## Nd3Au3Bi4 [I-43d], (110) surface plane, terminated by half a layer of Bi over NdAu, from the bulk band edges
r2SCAN+rVV10 results
remark: 4f levels left out
electron affinity: 4.01 eV

## LaPS [Pnma], (001) surface plane, terminated by S over S and La, from the bulk band edges
DFT-r2SCAN results
electron affinity: 4.61 eV

## Hg(NO3)I [Pnma], (001) surface plane, terminated by I over 2 O, from the bulk band edges
r2SCAN+rVV10 results
electron affinity: 4.09 eV

## GaAl3N4 [P-43m], (210) surface plane, terminated by half a layer of Al over half a layer of N, Al (out of GaAl) and 2 N, from the bulk band edges
DFT-HSE06 results
electron affinity: 0.81 eV

## TlGaTe2 [I4/mcm], (101) surface, ending in Te over TlGa, from the bulk band edges
r2SCAN+rVV10 results
electron affinity: 4.18 eV

## Pd2OCl2 [I41/amd], (101) surface plane, terminated by Cl over O, from the bulk band edges
DFT-r2SCAN results
electron affinity: 5.15 eV

## YScGeO5 [C2/c], (100) surface plane, terminated by O over O and YScGeO, from the bulk band edges
DFT-HSE06 results
electron affinity: 2.44 eV

## SrCa(CO3)2 [Pmc21], (010) surface plane, terminated by O over 2 O, from the bulk band edges
DFT-HSE06 results
electron affinity: 0.35 eV

## Mo2SeS3 [P-6m2], (0001) surface plane, terminated by S over Mo, S, S, Mo, S and Se, from the bulk band edges
DFT-HSE06 results
electron affinity: 4.42 eV

## Ca3BN3 [P4/mmm], (100) surface plane, terminated by half a layer of Ca2N over CaBN2, from the bulk band edges
DFT-HSE06 results
remark: The ionisation energy lies outside the usual range, so it may be wrong
electron affinity: 0.65 eV

## HfZrO4 [I41/a], (001) surface, ending in 2 O over HfZr, from the bulk band edges
DFT-r2SCAN results
electron affinity: 3.39 eV

## Sr3Cu2O5 [Immm], (112) surface plane, terminated by O over Cu, from the bulk band edges
DFT-HSE06 results
electron affinity: 3.03 eV

## Zn2SnGeN4 [Pmn21], (120) surface, ending in ZnN over Sn, N and ZnN, from the bulk band edges
DFT-HSE06 results
electron affinity: 3.67 eV

## Mg2Si2As3P [C2], (100) surface plane, terminated by half a layer of As over MgSi, from the bulk band edges
DFT-HSE06 results
electron affinity: 3.99 eV

## Mg5Ni3O8 [R-3m], (01-12) surface, ending in Mg2Ni2O4 over Mg3NiO4, from the bulk band edges
DFT-HSE06 results
electron affinity: 0.52 eV

## Be2Ge2As3P [C2], (11-1) surface, ending in As over BeGe, from the bulk band edges
DFT-r2SCAN results
electron affinity: 4.24 eV

## SnO [Pmn21], (120) surface plane, terminated by O over Sn, from the bulk band edges
DFT-HSE06 results
electron affinity: 3.18 eV
lab value: SnO (P4/nmm): electron affinity 3.8 eV (printed film about 4 nm thick, UPS)

## MgFe(CO3)2 [P-1], (10-2) surface, ending in 2 O over MgFeC2O2, from the bulk band edges
r2SCAN+U results
electron affinity: 2.52 eV

## Mg2Ge2As3P [C2], (30-1) surface plane, terminated by Mg2Ge2As3P over Mg2Ge2As3P, from the bulk band edges
DFT-HSE06 results
electron affinity: 3.75 eV

## CaCO3 [P321], (10-12) surface, ending in O over CaCO, from the bulk band edges
DFT-r2SCAN results
electron affinity: 0.84 eV

## Ba2Zn3As2O2 [I4/mmm], (103) surface plane, terminated by ZnO over BaZn, from the bulk band edges
DFT-r2SCAN results
electron affinity: 3.08 eV

## BaLaAgSe2S [Cmcm], (011) surface, ending in Ag over Se, from the bulk band edges
r2SCAN+rVV10 results
electron affinity: 3.76 eV

## MnGe(BO3)2 [R-3], (01-12) surface plane, terminated by B over O, from the bulk band edges
DFT-HSE06 results
electron affinity: 2.75 eV

## CaGeSiO5 [C2/c], (110) surface plane, terminated by O over Ca, from the bulk band edges
DFT-r2SCAN results
electron affinity: 3.40 eV

## Na2AuBi [Cmcm], (100) surface plane, terminated by Na over AuBi, from the bulk band edges
r2SCAN+rVV10 results
electron affinity: 1.95 eV

## CH3CoNa3O7P2 [P21/m], (001) surface plane, terminated by 2 Na over O, from the bulk band edges
DFT-HSE06 results
electron affinity: -0.84 eV

## perovskite BaHfS3, (001) surface plane, terminated by 2 S over S, from the bulk band edges
DFT-HSE06 results
electron affinity: 4.58 eV

## MgF2 [Pbcn], (001) surface plane, terminated by F over Mg, from the bulk band edges
DFT-r2SCAN results
electron affinity: 1.53 eV

## SrBiO3 [R3], (11-20) surface plane, terminated by 2 O over O, from the bulk band edges
DFT-r2SCAN results
electron affinity: 3.35 eV

## LiSr3SbO6 [R-3c], (11-20) surface plane, terminated by 2 Sr over 2 O, from the bulk band edges
DFT-HSE06 results
electron affinity: -0.46 eV

## SbSe2 [C2/m], (11-2) surface plane, terminated by SbSe2 over SbSe2, from the bulk band edges
r2SCAN+rVV10 results
electron affinity: 4.39 eV

## SrB2S4 [R-3], (0001) surface plane, terminated by Sr over 3 S, from the bulk band edges
DFT-HSE06 results
electron affinity: 3.78 eV